Within BEEF-vdW on rev-vdW-DF2 geometries, an ordered monolayer of the sulfonic acid C18H38O3S (R-SO3H → RSO3* + H*, R = octadecyl, H* on a surface anion) on bare rutile TiO2(110) (Γ = 2.61 molecules nm⁻², 1/cell) (remark: not checked against measurements; sensitive to the slab's thickness) is found to have a ΔE_rxn per molecule (vs uncoated surface + gas, negative if favourable) of -2.86 eV.
An ordered monolayer of the thiol C12H26S (R-SH → RS* + H*, R = dodecyl, H* on a surface anion) on β-Ga2O3, clean (010) surface (Γ = 1.46 molecules nm⁻², 1/cell) was studied in BEEF-vdW on rev-vdW-DF2 geometries (remark: not checked against measurements; the uncoated surface has a lower, rebuilt form), where its ΔE_rxn per molecule (vs uncoated surface + gas, negative if favourable) equals -3.23 eV.
An ordered monolayer of the thiol C6H6S (R-SH → RS* + H*, R = phenyl, H* on a surface anion) on bare GaN(10-10) (2.43 molecules per nm², 2 per cell) was studied in r²SCAN+rVV10 on rev-vdW-DF2 geometries (remark: not checked against measurements), where its ΔE_rxn per molecule (vs uncoated surface + gas, negative if favourable) equals -3.51 eV.
Within r²SCAN+rVV10 on rev-vdW-DF2 geometries, an ordered monolayer of the phosphonic acid C11H23O3P (R-PO(OH)2 → RPO3H* + ½ H2, R = undec-10-enyl) on pristine TiN(100) (Γ = 4.48 molecules nm⁻², 2/cell) (remark: not checked against measurements) is found to have a ΔE_rxn per molecule (vs uncoated surface + gas, negative if favourable) of -4.19 eV and a substrate workfunction (WF) before SAM deposition of 2.78 eV.
An ordered monolayer of the alkyne C8H6 (R-C≡CH → RCC* + ½ H2, R = phenyl) on pristine RuAl(110) (Γ = 3.19 molecules nm⁻², 2/cell) was studied in rev-vdW-DF2 (remark: not checked against measurements; r2SCAN+rVV10's magnetism here may be an artefact), where its ΔE_rxn per molecule (vs uncoated surface + gas, negative if favourable) equals -2.51 eV, its monolayer formation energy per unit area from the uncoated surface and the gas (negative if favourable) equals -8.0 eV/nm² and its substrate workfunction (WF) before SAM deposition equals 4.95 eV.
Within BEEF-vdW on rev-vdW-DF2 geometries, an ordered monolayer of the amine C4H11N (R-NH2 → RNH2*, R = butyl) on bare Rh(111) (4.02 molecules per nm², 1 per cell) (remark: not checked against measurements) is found to have a ΔE_rxn per molecule (vs uncoated surface + gas, negative if favourable) of -0.84 eV and a substrate workfunction (WF) before SAM deposition of 5.35 eV.
An ordered monolayer of the thiol C2H6S (R-SH → RS* + H*, R = ethyl, H* on a surface anion) on pristine AlN(10-10) (Γ = 3.24 molecules nm⁻², 1/cell) was studied in rev-vdW-DF2 (remark: not checked against measurements), where its ΔE_rxn per molecule (vs uncoated surface + gas, negative if favourable) equals -3.14 eV and its monolayer formation energy per unit area from the uncoated surface and the gas (negative if favourable) equals -10.2 eV/nm².
Within rev-vdW-DF2, an ordered monolayer of the phosphonic acid C12H11O3P (R-PO(OH)2 → RPO3H* + ½ H2, R = biphenyl-4-yl) on unmodified iridium (111) (Γ = 3.93 molecules nm⁻², 2/cell) (remark: not checked against measurements; a thicker slab probably binds a little more strongly) is found to have a ΔE_rxn per molecule (vs uncoated surface + gas, negative if favourable) of -2.09 eV and a monolayer formation energy per unit area from the uncoated surface and the gas (negative if favourable) of -8.2 eV/nm².
An ordered monolayer of the carboxylic acid C13H23F3O2 (R-COOH → RCOO* + H*, R = 12,12,12-trifluorododecyl, H* on a surface anion) on bare wurtzite ZnO(10-10) (Γ = 2.39 molecules nm⁻², 2/cell) was studied in rev-vdW-DF2 (remark: not checked against measurements), where its ΔE_rxn per molecule (vs uncoated surface + gas, negative if favourable) equals -3.18 eV and its monolayer formation energy per unit area from the uncoated surface and the gas (negative if favourable) equals -7.6 eV/nm².
An ordered monolayer of the phosphonic acid C6H2F5O3P (R-PO(OH)2 → RPO3H* + ½ H2, R = pentafluorophenyl) on unmodified copper (100) (Γ = 3.94 molecules nm⁻², 2/cell) was studied in optB88-vdW on rev-vdW-DF2 geometries (remark: not checked against measurements), where its ΔE_rxn per molecule (vs uncoated surface + gas, negative if favourable) equals -2.42 eV.
Within rev-vdW-DF2, an ordered monolayer of the thiol C4H10S (R-SH → RS* + ½ H2, R = butyl) on bare Al(111) (4.84 molecules per nm², 1 per cell) (remark: not checked against measurements; a thicker slab binds a little more weakly) is found to have a ΔE_rxn per molecule (vs uncoated surface + gas, negative if favourable) of -1.42 eV and a monolayer formation energy per unit area from the uncoated surface and the gas (negative if favourable) of -6.9 eV/nm².
An ordered monolayer of the phosphonic acid C8H19O3P (R-PO(OH)2 → RPO3H* + H*, R = octyl, H* on a surface anion) on bare (001)-oriented monoclinic ZrO2 surface (Γ = 2.48 molecules nm⁻², 2/cell) was studied in BEEF-vdW on rev-vdW-DF2 geometries (remark: not checked against measurements; the surface may rebuild to a lower form; protons moved, so the layer isn't quite the equation's product; includes a rearrangement of the surface), where its ΔE_rxn per molecule (vs uncoated surface + gas, negative if favourable) equals -3.09 eV.
Within optB88-vdW on rev-vdW-DF2 geometries, an ordered monolayer of the phosphonic acid C6H7O3P (R-PO(OH)2 → RPO3H* + H*, R = phenyl, H* on a surface anion) on bare rutile GeO2(110) (Γ = 4.2 molecules nm⁻², 3/cell) (remark: not checked against measurements; sensitive to the slab's thickness; not every molecule is bonded to the surface; protons moved, so the layer isn't quite the equation's product) is found to have a ΔE_rxn per molecule (vs uncoated surface + gas, negative if favourable) of -2.88 eV.
An ordered monolayer of the sulfonic acid C6H6O3S (R-SO3H → RSO3* + ½ H2, R = phenyl) on unmodified cobalt (0001) (Γ = 3.81 molecules nm⁻², 2/cell) was studied in optB88-vdW on rev-vdW-DF2 geometries (remark: not checked against measurements), where its ΔE_rxn per molecule (vs uncoated surface + gas, negative if favourable) equals -1.85 eV.
Within rev-vdW-DF2, an ordered monolayer of the carboxylic acid C5H10O2 (R-COOH → RCOO* + H*, R = butyl, H* on a surface anion) on bare rutile SnO2(110) (Γ = 3.11 molecules nm⁻², 2/cell) (remark: not checked against measurements; sensitive to the slab's thickness) is found to have a ΔE_rxn per molecule (vs uncoated surface + gas, negative if favourable) of -2.63 eV and a monolayer formation energy per unit area from the uncoated surface and the gas (negative if favourable) of -8.2 eV/nm².
An ordered monolayer of the carboxylic acid C19H38O2 (R-COOH → RCOO* + ½ H2, R = octadecyl) on unmodified niobium (110) (Γ = 5.21 molecules nm⁻², 2/cell) was studied in BEEF-vdW on rev-vdW-DF2 geometries (remark: not checked against measurements; a carboxylate has bent over, and binds through its carbon too), where its ΔE_rxn per molecule (vs uncoated surface + gas, negative if favourable) equals -3.27 eV.
Within optB88-vdW on rev-vdW-DF2 geometries, an ordered monolayer of the sulfonic acid C6H6O3S (R-SO3H → RSO3* + H*, R = phenyl, H* on a surface anion) on bare hexagonal La2O3(0001) (3.74 molecules per nm², 2 per cell) (remark: not checked against measurements; includes a rearrangement of the surface) is found to have a ΔE_rxn per molecule (vs uncoated surface + gas, negative if favourable) of -3.12 eV.
An ordered monolayer of the thiol C18H38S (R-SH → RS* + ½ H2, R = octadecyl) on unmodified rhenium (0001) (Γ = 3.81 molecules nm⁻², 1/cell) was studied in rev-vdW-DF2 (remark: not checked against measurements), where its ΔE_rxn per molecule (vs uncoated surface + gas, negative if favourable) equals -3.55 eV, its monolayer formation energy per unit area from the uncoated surface and the gas (negative if favourable) equals -13.5 eV/nm² and its substrate workfunction (WF) before SAM deposition equals 5.33 eV.
Within rev-vdW-DF2, an ordered monolayer of the aminosilane C15H35NOSi (O-H* + R-SiMe2(NMe2) → O-SiMe2R* + HNMe2, R = 11-hydroxyundecyl) on fully OH-capped 4H-SiC(0001) surface, one OH per topmost Si (Γ = 2.04 molecules nm⁻², 1/cell) (remark: not checked against measurements; on the hexagonally stacked one of this polytype's two terraces; the reference surface relaxed to a lower form) is found to have a ΔE_rxn per molecule (vs uncoated surface + gas, negative if favourable) of -0.95 eV and a monolayer formation energy per unit area from the uncoated surface and the gas (negative if favourable) of -1.9 eV/nm².